Calculated properties

## heavily Te-doped 4H-SiC (P6_3mc) with 2.78% substitution on the C sublattice (1.3×10²¹ cm⁻³), periodic array of neutral dopants, site beside 4 Si (hexagonal), at the undoped r2SCAN lattice, site symmetry m, no spin-orbit coupling
HSE06 on r²SCAN geometries results
remark: not checked against measurements; another form is close in energy, and other methods may prefer it; the valence band edge is ill-defined
computed mean energy of the lowest impurity band in the gap (above the valence band edge): 0.22 eV
computed bottom of the lowest impurity band in the gap (above the valence band edge): -0.14 eV
computed top of the lowest impurity band in the gap (above the valence band edge): 0.53 eV
filling of the lowest impurity band in the gap: 100 %
share on Te of the lowest impurity band in the gap: 27 %
share on Te's neighbors of the lowest impurity band in the gap: 8 %